Calculated properties

Task: estimate the GGA-PBEsol result for monoclinic InLiS (No. 12).
Answer: average first-shell bond length around the S site 2.361 angstrom